| Compound | Symmetry | Theory | r2SCAN electronic dielectric constant |
|---|---|---|---|
| Si5As6O25 | P-1 | r2SCAN meta-GGA | 2.75 |
| LiZnSnSbO6 | R3 | r2SCAN meta-GGA | 3.86 |
| monoclinic Hg₅Cd₅Se₄S₆ | P2 | r2SCAN meta-GGA | 8.28 |
| orthorhombic Lu₂CdSe₄ | Imma | r2SCAN meta-GGA | 7.23 |
| monoclinic Li₄Sr₂YAlSiN₆ | Cm | r2SCAN meta-GGA | 4.93 |
| triclinic Ba₂V₂O₇ | P1̄ | r2SCAN meta-GGA | 3.41 |
| LuHf2ZrN5 | Cmc21 | r2SCAN meta-GGA | 9.49 |
| monoclinic Mg₃Be₄Te₇ | P2₁ | r2SCAN meta-GGA | 6.08 |
| trigonal Sc₂Al₂Si₁₁C₁₁O₆ | P3m1 | r2SCAN meta-GGA | 5.53 |
| sulvanite-type Cu₃VTe₄ | P4̄3m | r2SCAN meta-GGA | 10.09 |
| orthorhombic Cu₂HgO₄ | Pbcm | r2SCAN meta-GGA | 12.78 |
| orthorhombic RbLiO | Pnma | r2SCAN meta-GGA | 2.94 |
| orthorhombic ZnV₂O₆ | Cmce | r2SCAN meta-GGA | 4.48 |
| tetragonal ordered Hg₀.₅Zn₀.₅Te | I4̄2d | r2SCAN meta-GGA | 10.35 |
| V2W3O14 | Cm | r2SCAN meta-GGA | 5.49 |
| trigonal Ga₁₂BiAs₁₁ | P3m1 | r2SCAN meta-GGA | 12.87 |
| rhombohedral LiCa₃YMg₃SeS₇ | R3m | r2SCAN meta-GGA | 4.99 |
| Cu3Be2B3Te8 | Pc | r2SCAN meta-GGA | 9.48 |
| tetragonal CsCdAs | P4/nmm | r2SCAN meta-GGA | 8.37 |
| tetragonal Be₅Sb₂Te₄ | I4₁/amd | r2SCAN meta-GGA | 8.12 |
| orthorhombic SrAl₂ThO₆ | Cmcm | r2SCAN meta-GGA | 4.08 |
| tetragonal Bi₂PdO₄ | P4/ncc | r2SCAN meta-GGA | 6.48 |
| Rb2MgZn2Si2H12 | R-3m | r2SCAN meta-GGA | 2.92 |
| orthorhombic ZnBeTe₂ | Pmc2₁ | r2SCAN meta-GGA | 7.27 |